Calculated properties

[optB88-vdW] YSi3 (I4/mmm, No. 139), Ti on the Y site (17-fold site), substitution level 1/8: N(E) within ~0.4 eV of EF = 0.415 states/eV per atom
[PBEsol] rock-salt indium monotelluride, Se on the Te site, substitution level 1/16: N(E) within ~0.4 eV of EF = 0.432 states/eV per atom